First-principles data

r2SCAN+SOC predicts that As replacing Ge (As(Ge)) (site 1 of 2) in Y8AuGe5 [I-4] (site fraction 1/10) has a density of states within about 0.4 eV of the Fermi energy of 0.481 states/eV per atom.

hybrid DFT (HSE06) predicts that Ta4AuC3 [P6_3/mmc] has a formation energy per atom of -0.65 eV per atom.

hybrid DFT (HSE06) predicts that a slab model of the (110) surface of Cs2TlVF6 (thickness t ≈ 13 Å) has a net magnetic moment μ of 0.20 μB/atom.

DFT (r2SCAN) gives Al substituting for Fe in a sheet of Fe2Ga2S5 (1 in 8) (remark: not the ground state) a lattice constant a of 3.641 Å, a thickness between the outermost atoms of 11.84 Å, an average distance from the impurity site to the 7 nearest atoms of 2.525 Å and a per-atom area change ΔA/A_0 of 7.067 %.

OFR2 gives a neutral vacancy on the Te sublattice (V(Te)) (site 1 of 6) in ordered W0.25Mo0.75S0.5Te1.5 [Pm] (24-atom simulation cell, with respect to the elemental phases) (remark: doubtful: it includes the strain energy of another functional's geometry) a ΔE_f of 2.60 eV.

MS-PBEl gives ordered Hf0.5Zr0.5IrSn [Pmn2_1] a density of states within about 0.4 eV of the Fermi energy of 0.474 states/eV per atom.

PBE0 predicts that Se substituting for Br in Cs2TlTiBr6 [I4/mmm] (1 in 18) (remark: doubtful) has a calculated largest gap near E_F of 3.087 eV.

SevenNet-0 (machine-learned potential) gives Si replacing Al (Si(Al)) in 211 MAX phase Ta2AlC (site fraction 1/8) a substitution energy of -0.22 eV.

DFT (PBEsol) predicts that the (110) surface of Mg5Rh4Pd [P4/mmm] (8.8 Å thick film) (remark: doubtful) has a density of states within about 0.2 eV of the Fermi energy of 0.735 states/eV per atom.

DFT-LDA gives Mn3Co2Te6 [R-3] (remark: doubtful: it includes the strain energy of another functional's geometry) a mixing energy relative to Co5Te6 and Mn5Te6 in the R-3 structure of 9.939 meV atom⁻¹.

PET-OMAD-S (machine-learned potential) predicts that BaZn2Sb2 [Pnma] has a volume of 27.0 Å3/atom.

DFT-LDA gives Zr4CuC2N [R-3m] (remark: doubtful: it includes the strain energy of another functional's geometry) a formation energy per atom of -1.05 eV per atom.

SOGGA predicts that Nb replacing Hf (Nb(Hf)) (13-fold site) in Hf4Pd [I4/mmm] (site fraction 1/20) has a substitution energy of 0.62 eV.

r2SCAN+D4 predicts that B replacing C (B(C)) (site 2 of 4) in NaC4N3 [P-1] (doped with 12.5% boron) (remark: doubtful: the run may have ended in a false, metastable or unconverged electronic or spin state) has a net spin magnetic moment per cell of 0.000 μB and a largest local magnetic moment (spin contribution) of 0.056 μB.

DFT (PBEsol) gives TiTaW [P3m1] a Θ_D (elastic) of 302.7 K.

DFT (PBEsol) gives YAgAl4Ge2 [R-3m] a formation energy per atom of -0.30 eV per atom.